Calculated properties

When sodium-doped SnS with a dopant concentration of 10^19.2 cm⁻³, grown at 500 °C and anion share 0.9 is calculated with VASP (PBEsol with hybrid band edges), the common logarithm of the number of holes per cubic centimeter is 19.33, the acceptor ionization energy is 0.00140 eV, the log10(compensating charge concentration [cm^-3]) is 13.08, the log₁₀(solubility/cm⁻³) is 20.20 and the dopant supersaturation is -0.331 eV.
When copper-doped CdTe with a dopant concentration of 10^18.5 cm⁻³, grown at 900 °C and anion share 0.9 is calculated with VASP (PBEsol with hybrid band edges), the common logarithm of the number of holes per cubic centimeter is 17.50, the acceptor ionization energy is 0.143 eV, the log₁₀(solubility/cm⁻³) is 19.72 and the dopant supersaturation is -0.326 eV.